Calculated properties

compound & space group & functional & reflection dip wavelength λ$_{dip}$ [nm] & reflectance at the dip [%] \\
\hline
C$_{20}$H$_{20}$AsF$_{6}$O$_{4}$S$_{12}$ & P$\bar{1}$ & r2SCAN+rVV10 & 650 & 8 \\
CoSn2 & C2/m & r²SCAN & 460 & 51 \\
YOsGeSi & P21/m & r²SCAN & 570 & 39 \\
Magnéli phase V$_{5}$O$_{9}$ & - & r2SCAN+U & 520 & 13 \\
Al$_{3}$Au$_{4}$La$_{2}$Ge & P$\bar{4}$m2 & r²SCAN & 400 & 39 \\
Co$_{2}$Mn & Fd$\bar{3}$m & r²SCAN & 610 & 56 \\
PtCs$_{4}$H$_{6}$ & Im$\bar{3}$m & r2SCAN+rVV10 & 540 & 1 \\
InCaSrN & Cmcm & r²SCAN & 630 & 36 \\
Co$_{2}$YCaSi$_{4}$ & Amm2 & r²SCAN & 520 & 34 \\
Zn$_{2}$IrMgLa & Imm2 & r²SCAN & 560 & 53 \\
Ag$_{2}$Pd$_{3}$Sr$_{8}$ & Cmmm & r²SCAN & 400 & 32 \\
InZnMg$_{6}$ & P4/mmm & r²SCAN & 520 & 82 \\
ZrNi2Ge2 & P4/nmm & r²SCAN & 520 & 47 \\
In$_{4}$Cu$_{3}$Sr$_{8}$N$_{5}$ & Immm & r²SCAN & 500 & 42 \\
In$_{4}$YCaO$_{8}$ & R3m & r²SCAN & 570 & 3 \\
Cs3Ag2CdBr9 & P-3m1 & r2SCAN+rVV10 & 560 & 1 \\
AlCo$_{4}$Zr & F$\bar{4}$3m & r²SCAN & 460 & 52 \\
Ga$_{2}$RhLi & Fm$\bar{3}$m & r²SCAN & 570 & 36 \\
MoLu$_{6}$Sb$_{2}$ & P$\bar{6}$2m & r2SCAN+rVV10 & 390 & 38 \\
DyNi2B2C & I4/mmm & r²SCAN & 510 & 48 \\
Ga$_{3}$Ca$_{2}$Ge & Cm & r²SCAN & 580 & 49 \\
ZnPt$_{2}$Mn & P4/mmm & r²SCAN & 400 & 46 \\
BaSrAg2 & Amm2 & r²SCAN & 540 & 49 \\
Nb2GaC & R3m & r²SCAN & 480 & 45 \\